Simulation summary

Q: What does PBEsol+DMFT give for IrNiO4 [I41md]?
A: The max. long-lived d moment (PM state) is 0.814 μ_B and the maximum instantaneous local moment of a d shell is 1.405 μ_B.

Q: What does PBEsol+DMFT give for a neutral selenium antisite on the iodine site in Mo$_3$Se$_3$I [R-3] (28 atoms/cell)?
A: The max. long-lived d moment (PM state) is 0.175 μ_B and the maximum instantaneous local moment of a d shell is 1.740 μ_B.

Q: What does PBEsol+DMFT give for a neutral missing chlorine atom (site 2 of 3) in TiN$_3$Cl$_3$ [P-1] (28 atoms/cell)?
A: The max. long-lived d moment (PM state) is 0.944 μ_B and the maximum instantaneous local moment of a d shell is 1.512 μ_B.

Q: What does PBEsol+DMFT give for MgFeRhPt (110) [F-43m] (slab thickness = 4.3 Å)?
A: The max. long-lived d moment (PM state) is 2.896 μ_B and the maximum instantaneous local moment of a d shell is 3.036 μ_B.

Task: estimate the PBEsol+DMFT result for Re substituting for Mn in MgMnAu2 [P4/mmm] (1 in 8).
Answer: max. long-lived d moment (PM state) 3.774 μ_B and maximum instantaneous local moment of a d shell 3.868 μ_B

Q: What does PBEsol+DMFT give for Ca$_5$MnP$_4$ (010) [Cm] (slab thickness = 4.0 Å) (remark: not the ground state)?
A: The max. long-lived d moment (PM state) is 4.677 μ_B and the maximum instantaneous local moment of a d shell is 4.714 μ_B.

Task: estimate the PBEsol+DMFT result for a neutral In vacancy in ScCoCuIn [F-43m] (32-atom cell).
Answer: max. long-lived d moment (PM state) 0.692 μ_B and maximum instantaneous local moment of a d shell 1.509 μ_B

Task: estimate the PBEsol+DMFT result for Hf$_4$TiC$_5$ [I4/m].
Answer: max. long-lived d moment (PM state) 0.034 μ_B, maximum instantaneous local moment of a d shell 1.471 μ_B and QP mass enhancement 1.010

Task: estimate the PBEsol+DMFT result for NbVS4 [C2/m].
Answer: max. long-lived d moment (PM state) 0.715 μ_B, maximum instantaneous local moment of a d shell 1.883 μ_B and QP mass enhancement 1.533

Task: estimate the PBEsol+DMFT result for RuO$_3$ (11-20) [P6$_3$22] (slab thickness = 9.4 Å).
Answer: max. long-lived d moment (PM state) 0.188 μ_B, maximum instantaneous local moment of a d shell 1.676 μ_B and QP mass enhancement 1.139

Q: What does PBEsol+DMFT give for CoPt$_4$Pd (110) [P4/mmm] (slab thickness = 3.8 Å)?
A: The max. long-lived d moment (PM state) is 1.870 μ_B and the maximum instantaneous local moment of a d shell is 2.003 μ_B.

Task: estimate the PBEsol+DMFT result for molybdenum at the germanium position in CuAl2-type FeGe$_2$ (1 of 16 replaced).
Answer: max. long-lived d moment (PM state) 1.056 μ_B and maximum instantaneous local moment of a d shell 1.954 μ_B